According to DFT-r2SCAN, tetragonal EuOs2Si2 (I4/mmm) has a magnetization M of 1.4 μB/atom. According to r²SCAN+rVV10, tetragonal KBa2AlTe4 (I-42m) has a magnetization M of 0.0 μB/atom. At the DFT-r2SCAN level, rhombohedral HoBiO3 (R3c) shows a volume per atom of 16 A^3/atom. At the vdW-DF3-opt2 level, trigonal HgNb2Te4 (P3m1) shows an interlayer sliding barrier of 4.32 meV Å⁻² and an interlayer slip barrier (harder-to-shear interface if there are two) of 4.32 meV Å⁻². At the VASP (r²SCAN) level, Si with 7.5×10¹⁴ cm⁻³ Sb at −0.1% strain shows an impurity binding energy of 35.9 meV, a r_rms of 3.12 nm and an impurity freeze-out temperature of 59.0 K. At the r²SCAN+rVV10 level, the (101) NP-LaPdSn surface shows a workfunction of 2.9 eV. According to a learned potential, which relaxed it where DFT didn't, trigonal YSnTaO6 (P312) has an equilibrium volume predicted by a machine-learned interatomic potential of 12.90 A^3/atom, a formation energy after relaxation with a machine-learned potential only of -2.977 eV per atom and a ΔE_hull from MLFF-only structural relaxation of 103 meV per atom. At the the learned potential PET-MAD, at its own relaxed structure and not DFT's level, cubic Pt3PbB (Pm-3m) shows an equilibrium volume predicted by a machine-learned interatomic potential of 16.32 A^3/atom, a MLIP formation energy (MLIP-relaxed structures) of -0.067 eV per atom and a formation energy with respect to competing phases, with relaxations and energies from the same ML interatomic potential of 215 meV per atom. At the HSE (33% exact exchange) defect energies in mass action level, Tl-doped SnSe (10^19.68 cm⁻³) grown at 600 °C with an anion share of 1 shows a decimal logarithm of the hole number density per cubic centimetre of 19.78 and a log10 of the compensating charge concentration in cm⁻³ of 16.3. At the r²SCAN+rVV10 level, tetragonal Y2O2BrCl (P4mm) shows a magnetization M of 0.0 μB/atom. According to DFT-r2SCAN, hexagonal LuCu2InO4 (P-6m2) has a crystal density of 7.09 g/cm3, an energy relative to competing phases of 31 meV per atom and an E_coh per atom of 5.18 eV per atom. According to DFT-r2SCAN, rhombohedral Gd2Pt6H (R3m) has a volume per atom of 16 A^3/atom.